Computed values

## free-standing wurtzite (P6_3mc) ZnO(10$\bar{1}$0) slab with 6 cation layers, 1 Mg_Zn in a bare 2×1 cell of 34 Å², dopants in the first cation layer
r2SCAN+rVV10 results
remark: this method missed its lab check
energy of segregation from the centre of the film (negative if favourable): -0.015 eV per Mg

## hydrogenated amorphous silicon carbide (SiC:H) with 42% H (modelled as Si40C44H60), reaction Si-C + H2S → Si-SH + H-C of one molecule with one Si-C bond, mean over 3 typical bonds
r2SCAN on r2SCAN+rVV10 geometries results
remark: the same calculation in r2SCAN+rVV10 missed its lab check on reaction energies; the glass is a bond-switching model; many such bonds gave no path
net reaction energy E$_{rxn}$ (reference: molecule in vacuum and empty glass matrix, negative values favorable): 2.16 eV

## a-In–Ga–Zn–O with cation ratio In:Ga:Zn = 1:3:6, H atom (of a hydroxyl; nearest O at 0.979 and 1.97 Å; its O has Zn at 1.96 Å (which has 4 O), Zn at 2.00 Å (4 O), Zn at 2.21 Å (4 O)) at interstitial H (charge +1; as a hydroxyl; nearest metals Zn at 2.4 Å, Zn at 2.4 Å, Zn at 2.6 Å, Ga at 2.8 Å and Zn at 2.8 Å)
r²SCAN results
remark: such values missed their lab check, which had only other elements; a learned potential made the glass; includes a lasting rearrangement of the glass
²H quadrupole coupling C_Q (eQV_zz/h): 0.256 MHz
quadrupolar asymmetry: 0.05

## amorphous In-Ga oxide (In:Ga = 1:1), O atom (bonded to 2 In and 1 Ga; 3.78 Å from the defect) at an O vacancy (charge +2; the missing O was bonded to 3 In and 1 Ga; nearest metals In at 2.3 Å, Ga at 2.4 Å, In at 2.6 Å, In at 2.8 Å and In at 3.8 Å)
LAK on r2SCAN geometries results
remark: such values missed their lab check; a learned potential made the glass
NQCC C_Q for ¹⁷O: 4.78 MHz

## monoclinic ZrO$_2$, H$_{i}$-Ta$_{Zr}$, charge +1, spin 1/2, about C1 symmetry, nucleus: O with 1 H at 1.92 Å, 1 Ta at 2.06 Å and 2 Zr at 2.10 to 2.17 Å, 2.06 Å from the atom with the most spin
DD-PBE0 on HSE06 geometries results
remark: this charge is never the stable one
isotropic part of the ¹⁷O hyperfine tensor: 3.80 MHz
uniaxial hyperfine constant b of the oxygen-17 nucleus (A∥ = a + 2b): -3.11 MHz
eQV_zz/h at the ¹⁷O nucleus: -1.69 MHz
atomic spin population (Voronoi partitioning): 0.036 electrons

## gas-phase adduct of Mo(NH$_2$)$_2$Cl$_3$ with NH$_3$ preceding protonolysis to Mo(NH$_2$)$_3$Cl$_2$ and HCl, multiplicity = 2
r2SCAN-D4//ωB97X-D3(BJ) results
remark: not checked against measurements
relative enthalpy ΔH at 298 K (isolated reactants taken as zero): -81.4 kJ/mol

## otherwise H-covered GaN(0001)-2×2 with N adatoms, reaction OH* + H* → H2O(g) (recombinative desorption) at an adatom and the nearest rest atom (N-H and Ga-OH), 1.05 nm² cell
r2SCAN+rVV10 results
remark: the saddle may be that of another motion
zero-point energy difference between transition state and initial state: 0.01 eV

## the reaction CH3CH2CHC* → CH3CHCHC* + H* on Si-terminated HfSi(210) (axes b < c < a)
r2SCAN+rVV10//rev-vdW-DF2 results
remark: the same calculation in rev-vdW-DF2 missed its lab check
intrinsic activation energy of the surface step, from the adsorbed reactant: 0.50 eV

## zincite (ZnO), C$_{O}$, overall spin moment 0 μB when the defect charge is +6, 1 μB when it is +5, metastable arrangement when it is +6
HSE06 results
remark: one charge is never the lowest (negative U); an unsure charge correction; one vibration describes it poorly; such values missed their lab check
S$_{HR}$ in charge state +6, from the geometry of charge state +5: 87
ħω_eff, charge state q = +6, along the +6/+5 configuration coordinate: 16 meV
ħω_eff, charge state q = +5, along the +6/+5 configuration coordinate: 14 meV

## nitrogen on the oxygen site near the interface of a-HfO$_2$ on a-In$_3$GaZn$_2$O$_8$, interface 1, depth 0.5 Å into a-In$_3$GaZn$_2$O$_8$, CN(Ga) = 1, CN(Hf) = 1, CN(Zn) = 1
TASK results
remark: one site in one model; the glass itself may hold the carrier; includes a wider rearrangement of the stack; the same calculation in HSE06 missed its lab check
Fermi level above the amorphous In$_3$GaZn$_2$O$_8$ VBM at which charge states 0 and -1 have equal formation energy: 0.91 eV

## zinc-blende GaP (space group F-43m), Ta on Ga's site, net spin 0 μB at charge +2 and 1 μB at charge +1
HISS results
remark: this method missed its lab check
(+/2+) defect level above the top of the valence band: 0.34 eV
(+/2+) defect level below the bottom of the conduction band: 2.20 eV

## a-In–Ga–Zn–O with cation ratio In:Ga:Zn = 1:2:1, Zn atom (neighbours O at 1.92, 1.93 and 2.06 Å; H at 1.65 Å; nearest metal Zn at 2.92 Å; 1.65 Å from the defect) at interstitial H (charge -1; as H on metal; nearest metals Zn at 1.6 Å, Ga at 1.8 Å, Ga at 2.6 Å, Ga at 3.2 Å and In at 3.2 Å)
r²SCAN results
remark: not checked against measurements; a learned potential made the glass; usually not the lowest form at this charge; includes a lasting rearrangement of the glass; without the cell's charged background, about 0.2 eV higher per unit of positive charge; with the core hole its sign may differ
initial-state Zn 1s core-level binding energy shift relative to the Zn average in the defect-free film: -0.06 eV
initial-state Zn 1s core-level binding energy shift relative to the same atom in the defect-free structure: 0.01 eV

## zinc-blende AlAs, H$_{i}$-O$_{As}$, charge +2, Cs symmetry, atom: the defect's O, with 1 H and 2 Al as neighbours
r²SCAN results
on-site IFC along the stiffest principal axis (rest of the lattice fixed): 46.4 eV/Å²
middle eigenvalue of the on-site force-constant matrix with all other atoms held fixed: 12.9 eV/Å²
on-site IFC (softest axis, other atoms fixed): 5.31 eV/Å²

## InN (10$\bar{1}$0) surface, otherwise clean, reaction Ga(CH3)2* + H* → GaCH3* + CH4(g) (elimination from an adsorbed fragment; the group's CH3 leaves with the other site's H) at two bonded surface atoms (In-H and N-Ga(CH3)2), lateral cell area of 1.61 nm²
r2SCAN+rVV10 results
remark: a carrier lies partly on the slab's underside; the surface rearranged as it relaxed
TS distance between the C and H atoms that become bonded: 1.48 angstrom
d(Ga–C) at the TS (bond cleaved): 2.20 angstrom
d(In–H) at the TS (bond cleaved): 1.96 angstrom
lower bound on ν$_{imag}$ at the transition state: 1255 cm-1

## amorphous In-Ga-O with In:Ga = 2:1, O atom (bonded to 2 In and 1 Ga; 2.79 Å from the defect) at interstitial H (charge -1; as a hydroxyl; nearest metals Ga at 2.3 Å, Ga at 2.4 Å, In at 2.6 Å, In at 2.8 Å and Ga at 3.0 Å)
LAK on r2SCAN geometries results
remark: such values missed their lab check; a learned potential made the glass; it may ionize in a larger cell; metals trap two of the electrons, and in HSE06 such forms are almost never as stable as charge +1; includes a lasting rearrangement of the glass
NQCC C_Q for ¹⁷O: 5.02 MHz

## w-AlN(0001) capacitor (Pt(111) electrodes, shorted, V = 0), 8 cation planes thick, fcc Pt strained to fit the film, abrupt single-domain model, with 1/3 N removed for each outermost cation at its top interface, at the bottom electrode
PBEsol with a finer k-mesh on r2SCAN+rVV10 geometries results
remark: the same calculation in r2SCAN+rVV10 missed its lab check; an electrode reconstructed; includes any change in the interface's bonding
change in electron Schottky barrier height on polarization reversal (P away from minus toward the electrode): 0.00 eV

## Si-doped GaSb (F-43m, 5.5×10²⁰ cm⁻³, 3.12% of Ga sites substituted), neutral dopants in a periodic supercell, lattice constants fixed at the undoped r2SCAN+rVV10 values, without SOC
r²SCAN results
remark: not checked against measurements
cell volume times rms matrix element of the dopant potential between conduction states separated by 0.89 Å⁻¹ and lying 0.14 eV from the band edge: 88 eV Å³

## A-type La$_2$O$_3$, Y$_{La}$-F$_{O}$, defect charge +1, at the O position coordinated by 6 lanthanum atoms at 2.73 Å
r²SCAN results
remark: such values missed their lab check
initial-state O 1s core-level binding-energy shift relative to the perfect crystal, averaged over 2 atoms 2.2 Å from the defect center: 0.08 eV
initial-state O 1s core-level binding-energy shift relative to the perfect crystal, averaged over 2 atoms 2.9 Å from the defect center: 0.10 eV
O 1s binding energy shift relative to defect-free bulk in the initial-state approximation (single atom 3.2 Å from the defect centre): 0.08 eV
O 1s binding energy shift relative to defect-free bulk in the initial-state approximation (single atom 3.3 Å from the defect centre): 0.07 eV
O 1s binding energy shift relative to defect-free bulk in the initial-state approximation (single atom 3.6 Å from the defect centre): 0.11 eV
initial-state O 1s core-level binding-energy shift relative to the perfect crystal, averaged over 2 atoms 4.2 Å from the defect center: 0.11 eV

## cubic ordered In$_{0.25}$Al$_{0.75}$P (space group P$\bar{4}$3m, cubic), Pd$_{In}$, ordered alloy
DD-RSH-CAM results
no-phonon line energy for electron trapping by the defect in charge state 0: 1.41 eV
Franck–Condon shift for electron capture at charge 0: 0.22 eV
mean phonon energy of the q → q − 1 electron-capture transition with q = 0: 37 meV
lower limit of the Huang-Rhys parameter for electron capture at q = 0: 6.1
classical NMP barrier (e⁻ capture, initial charge state 0): 1.55 eV
emission peak energy for radiative electron capture in charge state 0: 1.18 eV

## HCOOH* on Ir(111) at an acac precoverage of 3.1 nm⁻², 1.61 nm² cell, acac: acetylacetonate
rev-vdW-DF2 results
remark: this method missed its lab check on clean surfaces; the layer rearranges into a lower form than its reference; the layer has a lower arrangement that the search missed; the search may have missed a lower arrangement of the layer
adsorbate binding energy (negative = attractive): -0.68 eV

## N-modified Mo(110) (4.8 N nm⁻² added to the bare surface), recoil ejection of N from the surface, momentum imparted along the outward normal to the topmost atom, N, held to the surface by 3 N-Mo bonds, 0.84 nm² surface cell at 0 K
r2SCAN molecular dynamics results
remark: this method missed its lab check on differences between elements' cohesive energies; from the kinematics of one elastic head-on hit from behind, so not a sputtering threshold
He ion energy required to give the threshold recoil in a head-on elastic collision: 10.7 eV
Ne ion energy required to give the threshold recoil in a head-on elastic collision: 7.66 eV
Ar ion energy required to give the threshold recoil in a head-on elastic collision: 9.64 eV
Kr ion energy required to give the threshold recoil in a head-on elastic collision: 15.1 eV
Xe ion energy required to give the threshold recoil in a head-on elastic collision: 21.3 eV
threshold incident electron energy E$_{th}$ for knock-on ejection: 45.3 keV

## amorphous In-Ga-O with In:Ga = 1:5, Ga atom (neighbours O at 1.86, 1.89, 1.92 and 2.04 Å; H at 1.82 Å; nearest metal Ga at 3.05 Å; 1.82 Å from the defect) at an O vacancy holding one H (charge -1; as H on metal; the missing O was bonded to 3 Ga; nearest metals Ga at 1.9 Å, Ga at 2.1 Å, Ga at 2.2 Å, Ga at 3.2 Å and Ga at 3.3 Å)
LAK ΔSCF on r2SCAN geometries results
remark: not checked against measurements; a learned potential made the glass; metals trap two of the electrons, and in HSE06 such forms are almost never as stable as charge +1; without the cell's charged background, about 0.2 eV higher per unit of positive charge
Ga 2p core-level binding energy shift relative to the Ga average in the defect-free film: -0.37 eV

## cassiterite (SnO$_2$), Sb$_{Sn}$-Al$_{Sn}$, charge +1, spin 1/2, about C1 symmetry, nucleus: Sn with 6 O at 2.06 to 2.10 Å, 4.85 Å from the atom with the most spin
HSE06 results
atomic spin population (Voronoi partitioning): 0.000 electrons

## HfO$_2$($\bar{1}$11) (monoclinic phase, bare surface), etch step *HfBr + HBr(g) → *HfBr-Br + H (on 1 O), where Br is shared with Hf (HBr splitting its H-Br bond; once the site has reacted with 1 HBr), A = 1.31 nm² per surface cell
r2SCAN+rVV10 results
remark: not checked against measurements; the product isn't quite the equation's; the saddle may be that of another motion
reverse activation barrier relative to an intermediate: 0.70 eV

## exit-channel complex of the gas-phase Rh(CH$_3$)$_3$F$_3$ + Al(CH$_3$)$_3$ → Rh(CH$_3$)$_4$F$_2$ + Al(CH$_3$)$_2$F ligand exchange, multiplicity = 2
ωB97M-V//ωB97X-D3(BJ) results
remark: not checked against measurements; a species has a lower, rearranged form
relative enthalpy ΔH at 298 K (isolated reactants taken as zero): -353.3 kJ/mol

## amorphous Si$_2$N$_2$O terminated with 1.7 NH$_2$, 3.4 OH and 3.4 NH groups per nm², etch step (*NH)2(*O)Si(OH) + HF(g) + NH3(g) → (*NH)2(*O)SiF + H2O(g) + NH3(g) (HF replacing OH, with NH3 as the proton's relay), Si site with initial bond lengths Si-O 1.62, 1.66 Å and Si-N 1.70, 1.73 Å, breaking the 1.62 Å bond, 1.18 nm² cell
RPBE//r2SCAN+rVV10 results
remark: r2SCAN+rVV10 missed its lab check on barriers; a higher saddle may lie on the way; its edge-sharing tetrahedra may be unusually reactive; one patch of a glass that a learned potential made; one site of one small amorphous model; the saddle covers only a later part of the step; the saddle covers only part of the step; the surface is metastable, as it has a lower form
reverse barrier from the adsorbed products: 0.84 eV

## cubic BN (space group F$\bar{4}$3m, cubic), O$_{N}$-C$_{N}$, charge +1, C1 but nearly Cs symmetry, atom: the defect's C, with 4 B as neighbours
r²SCAN results
Einstein frequency along the stiffest axis (all other atoms fixed): 993 cm-1
Einstein-oscillator wavenumber ν̃_E for one atom vibrating along its second-stiffest axis in an otherwise rigid lattice: 883 cm-1
Einstein wavenumber along the softest principal axis (all other atoms fixed): 761 cm-1
largest wavenumber from the one-atom partial Hessian (rest of the 96-site supercell frozen, one k-point): 978 cm-1

## amorphous In-Ga-Zn oxide (In:Ga:Zn = 1:1:2), defect-free, quenched sample 7
HSE06 ΔSCF on r2SCAN geometries results
remark: such values missed their lab check; a learned potential made the glass
offset of the average oxygen 1s minus indium 3d binding-energy difference from the crystalline In$_2$O$_3$ value: 0.11 eV
change in the average O 1s − Ga 2p binding energy difference relative to crystalline β-Ga$_2$O$_3$: -0.31 eV
offset of the average oxygen 1s minus zinc 2p binding-energy difference from the crystalline ZnO value: -0.30 eV

## reactant complex (RC) for the ligand-exchange reaction WO(CH$_3$)$_3$F + Al(CH$_3$)$_3$ → WO(CH$_3$)$_4$ + Al(CH$_3$)$_2$F in the gas phase, total electron spin 0
ωB97X-D3(BJ) results
relative entropy at 298 K and 1 bar (vs. separated reactants): -171.9 J/(mol K)
Hirshfeld partial charge summed over the first reactant's atoms: 0.33 e

## bare RuAl(110), ordered monolayer of the phosphonic acid C12H11O3P (R-PO(OH)2 → RPO3H* + ½ H2, R = biphenyl-4-yl), 3.19 molecules per nm², 2 per cell
rev-vdW-DF2 results
remark: r2SCAN+rVV10's magnetism here may be an artefact
mean molecule–substrate bond count: 3 per molecule
average O(molecule)–Al(surface) bond distance: 1.94 angstrom
average O(molecule)–Ru(surface) bond distance: 2.41 angstrom

## bare β-Ga2O3(010), ordered monolayer of the alcohol C8H18O (R-OH → RO* + H*, R = octyl, H* on a surface anion), 4.37 molecules per nm², 3 per cell
r2SCAN+rVV10 on rev-vdW-DF2 geometries results
remark: not checked against measurements; the uncoated surface has a lower, rebuilt form
reaction energy per molecule relative to the uncoated surface and gas-phase molecules (negative = favorable): -2.57 eV

## (110)-oriented Si with a HfO$_2$/SiO$_2$ stack on top, Si dangling bond (backed by three Si, a centre of the Pb family) near the interface, 0.6 Å into the Si from interface 4, the lower (110) face of Si against SiO2, total charge 0, reaction: Si• + H2 → Si-H + H
HSE06 results
remark: one path at one site in one model; the released atom ends up bonded, not free; this method missed its lab check
barrier for the forward reaction: 0.96 eV
barrier height for the reverse reaction: 0.94 eV
reaction energy, ΔE: 0.02 eV